Computed values

Task: estimate the HSE12 result for the (100) surface of NaO2Cl (C2/c) (14.5 Å film).
Answer: EA 1.40 eV